First-principles data

bare W(110), bis(acetylacetonato)dioxomolybdenum adsorbed on a full inhibitor layer of aniline (bound by aniline → C6H6N* + ½ H2; 2.7 per nm²), 1.48 nm² cell by transition-state theory on optB88-vdW//r²SCAN+rVV10 (remark: not checked against measurements; with estimated vibrations) → Arrhenius activation energy of molecular desorption at 250 °C 2.81 eV, 150 °C rate constant for desorption as the intact molecule, as log10(k/s⁻¹) -10.6, 250 °C rate constant for desorption as the intact molecule, as log10(k/s⁻¹) -4.2, 350 °C rate constant for desorption as the intact molecule, as log10(k/s⁻¹) 0.1
bare W-terminated (0001) surface of WC, HfCl4 adsorbed on a full inhibitor layer of aniline (bound by aniline → C6H6N* + ½ H2; 3.4 per nm²), less one molecule per cell,, 0.88 nm² cell by transition-state theory on rev-vdW-DF2//r²SCAN+rVV10 (remark: not checked against measurements; the layer has a lower form; with estimated vibrations) → Arrhenius activation energy of molecular desorption at 250 °C 1.60 eV, 150 °C rate constant for desorption as the intact molecule, as log10(k/s⁻¹) -1.5, 250 °C rate constant for desorption as the intact molecule, as log10(k/s⁻¹) 2.2, 350 °C rate constant for desorption as the intact molecule, as log10(k/s⁻¹) 4.6
amorphous SiO2 with 4.1 OH per nm², trimethylgallium adsorbed on a full inhibitor layer of (dimethylamino)trimethylsilane (bound by SiMe3(NMe2) + H* → SiC3H9* + C2H7N; 2.8 per nm²), 1.45 nm² cell by transition-state theory on HSE06-D3(BJ)//r²SCAN+rVV10 (remark: not checked against measurements; one patch of a glass that a learned potential made; the slab has a lower form; with estimated vibrations) → Arrhenius activation energy of molecular desorption at 250 °C 0.42 eV, 150 °C rate constant for desorption as the intact molecule, as log10(k/s⁻¹) 11.1, 250 °C rate constant for desorption as the intact molecule, as log10(k/s⁻¹) 12.0, 350 °C rate constant for desorption as the intact molecule, as log10(k/s⁻¹) 12.7
clean Mo(110), Mo(CO)6 adsorbed on a full inhibitor layer of diethyl sulfide (bound by Et2S → C2H5S* + C2H5*; 2.6 per nm²), less one molecule per cell,, 1.54 nm² cell by transition-state theory on optB88-vdW//r²SCAN+rVV10 (remark: not checked against measurements; the adsorbed molecule has taken so much charge that it has all but reacted; the inhibitors move aside, over an unknown barrier; the reference layer relaxed to a lower form; with estimated vibrations) → Arrhenius activation energy of molecular desorption at 250 °C 3.49 eV, 150 °C rate constant for desorption as the intact molecule, as log10(k/s⁻¹) -21.1, 250 °C rate constant for desorption as the intact molecule, as log10(k/s⁻¹) -13.1, 350 °C rate constant for desorption as the intact molecule, as log10(k/s⁻¹) -7.7
m-HfO<sub>2</sub>(-111) with surface hydroxyls present as bridging OH (2.3 nm⁻²) and terminal OH (2.3 nm⁻²), bis(ethylcyclopentadienyl)ruthenium adsorbed on a full inhibitor layer of (dimethylamino)trimethylsilane (bound by SiMe3(NMe2) + H* → SiC3H9* + C2H7N; 3.1 per nm²), less one molecule per cell,, 1.31 nm² cell by transition-state theory on ωB97M-V//r²SCAN+rVV10 (remark: not checked against measurements; the reference layer relaxed to a lower form; with estimated vibrations) → Arrhenius activation energy of molecular desorption at 250 °C 0.80 eV, 150 °C rate constant for desorption as the intact molecule, as log10(k/s⁻¹) 8.7, 250 °C rate constant for desorption as the intact molecule, as log10(k/s⁻¹) 10.5, 350 °C rate constant for desorption as the intact molecule, as log10(k/s⁻¹) 11.7
wurtzite-type CoO(0001) surface with a bridging OH coverage of 5.7 nm⁻² (model of the native oxide of Co), tricarbonyl(cycloheptatriene)molybdenum adsorbed, 1.40 nm² cell by transition-state theory on optB88-vdW//r²SCAN+rVV10 (remark: not checked against measurements; includes a rearrangement of the surface; the adsorbed molecule has a nearly broken bond; this method nearly closes the oxide's gap) → Arrhenius activation energy of molecular desorption at 250 °C 1.35 eV, 150 °C rate constant for desorption as the intact molecule, as log10(k/s⁻¹) 1.5, 250 °C rate constant for desorption as the intact molecule, as log10(k/s⁻¹) 4.6, 350 °C rate constant for desorption as the intact molecule, as log10(k/s⁻¹) 6.7, 450 °C rate constant for desorption as the intact molecule, as log10(k/s⁻¹) 8.2
clean Ru(0001), bis(cyclopentadienyl)dimethylhafnium adsorbed on a full inhibitor layer of (dimethylamino)trimethylsilane (bound by SiMe3(NMe2) → SiC5H14N* + ½ H2; 1.9 per nm²), less one molecule per cell,, 1.57 nm² cell by transition-state theory on r²SCAN+rVV10 (remark: not checked against measurements; the inhibitors move aside, over an unknown barrier; with estimated vibrations) → Arrhenius activation energy of molecular desorption at 250 °C 1.87 eV, log10 of the frequency factor for molecular desorption in s⁻¹ at 250 °C 20.3, 150 °C rate constant for desorption as the intact molecule, as log10(k/s⁻¹) -1.9, 250 °C rate constant for desorption as the intact molecule, as log10(k/s⁻¹) 2.4, 350 °C rate constant for desorption as the intact molecule, as log10(k/s⁻¹) 5.2
clean Cu(111), bis(ethylcyclopentadienyl)ruthenium adsorbed on a full inhibitor layer of butyl(dimethylamino)dimethylsilane (bound by SiMe2(nBu)(NMe2) → SiC8H20N* + ½ H2; 1.3 per nm²), 1.48 nm² cell by transition-state theory on rev-vdW-DF2//r²SCAN+rVV10 (remark: not checked against measurements; with estimated vibrations) → Arrhenius activation energy of molecular desorption at 250 °C 0.66 eV, 150 °C rate constant for desorption as the intact molecule, as log10(k/s⁻¹) 10.4, 250 °C rate constant for desorption as the intact molecule, as log10(k/s⁻¹) 11.9, 350 °C rate constant for desorption as the intact molecule, as log10(k/s⁻¹) 12.9
silicon (100) surface, 2×1 dimer reconstruction, with one hydrogen atom on each dimer atom, bis(cyclopentadienyl)nickel adsorbed, 1.18 nm² cell by transition-state theory on optB88-vdW//r²SCAN+rVV10 (remark: not checked against measurements) → Arrhenius activation energy of molecular desorption at 250 °C 0.54 eV, 150 °C rate constant for desorption as the intact molecule, as log10(k/s⁻¹) 9.6, 250 °C rate constant for desorption as the intact molecule, as log10(k/s⁻¹) 10.9, 350 °C rate constant for desorption as the intact molecule, as log10(k/s⁻¹) 11.7, 450 °C rate constant for desorption as the intact molecule, as log10(k/s⁻¹) 12.2
TiN(111), with a full layer of NH in the places of the next N, tetrakis(ethylmethylamido)hafnium adsorbed, 1.47 nm² cell by transition-state theory on rev-vdW-DF2//r²SCAN+rVV10 (remark: not checked against measurements) → Arrhenius activation energy of molecular desorption at 250 °C 0.73 eV, 150 °C rate constant for desorption as the intact molecule, as log10(k/s⁻¹) 11.1, 250 °C rate constant for desorption as the intact molecule, as log10(k/s⁻¹) 12.8
clean Pt(111), MoCl5 adsorbed on a full inhibitor layer of butanethiol (bound by BuSH → C4H9S* + ½ H2; 5.4 per nm²), less one molecule per cell,, 1.67 nm² cell by transition-state theory on r²SCAN+rVV10 (remark: not checked against measurements; the inhibitors move aside, over an unknown barrier; with estimated vibrations) → Arrhenius activation energy of molecular desorption at 400 °C 1.65 eV, log10 of the frequency factor for molecular desorption in s⁻¹ at 400 °C 18.2, 250 °C rate constant for desorption as the intact molecule, as log10(k/s⁻¹) 2.3, 400 °C rate constant for desorption as the intact molecule, as log10(k/s⁻¹) 5.8, 550 °C rate constant for desorption as the intact molecule, as log10(k/s⁻¹) 8.1
a-Si<sub>3</sub>N<sub>4</sub> slab terminated by NH<sub>2</sub> (4.3 nm⁻²) and NH (4.3 nm⁻²), Mo(C6H6)2 adsorbed on a full inhibitor layer of acetylacetone (enol) (bound by Hacac + NH2* → C5H7O2* + NH3; 3.4 per nm²), 1.16 nm² cell by transition-state theory on optB88-vdW//r²SCAN+rVV10 (remark: not checked against measurements; a structure isn't fully relaxed; one patch of a glass that a learned potential made; the slab has a lower form; with estimated vibrations) → Arrhenius activation energy of molecular desorption at 250 °C 0.65 eV, 150 °C rate constant for desorption as the intact molecule, as log10(k/s⁻¹) 8.6, 250 °C rate constant for desorption as the intact molecule, as log10(k/s⁻¹) 10.2, 350 °C rate constant for desorption as the intact molecule, as log10(k/s⁻¹) 11.1
amorphous Al<sub>2</sub>O<sub>3</sub> with 7.2 OH per nm² after the reaction O-H* + Ru(C<sub>6</sub>H<sub>6</sub>)(chd) → O-Ru(C<sub>6</sub>H<sub>6</sub>)(chd·H)*, H2 adsorbed, 1.11 nm² cell by transition-state theory on r²SCAN+rVV10 (remark: not checked against measurements; one patch of a glass that a learned potential made; the slab has a lower form) → Arrhenius activation energy of molecular desorption at 250 °C 0.03 eV, log10 of the frequency factor for molecular desorption in s⁻¹ at 250 °C 13.1, 150 °C rate constant for desorption as the intact molecule, as log10(k/s⁻¹) 12.7, 250 °C rate constant for desorption as the intact molecule, as log10(k/s⁻¹) 12.8, 350 °C rate constant for desorption as the intact molecule, as log10(k/s⁻¹) 12.9, 450 °C rate constant for desorption as the intact molecule, as log10(k/s⁻¹) 12.9
hydroxylated rutile-type SnO<sub>2</sub>(110) with 4.7 μ1-OH and 4.7 μ2-OH per nm², tricarbonyl(2,3-dimethylbutadiene)ruthenium adsorbed, 1.29 nm² cell by transition-state theory on r²SCAN+rVV10 (remark: not checked against measurements; sensitive to the slab's thickness) → Arrhenius activation energy of molecular desorption at 250 °C 0.55 eV, log10 of the frequency factor for molecular desorption in s⁻¹ at 250 °C 17.7, 150 °C rate constant for desorption as the intact molecule, as log10(k/s⁻¹) 11.0, 250 °C rate constant for desorption as the intact molecule, as log10(k/s⁻¹) 12.3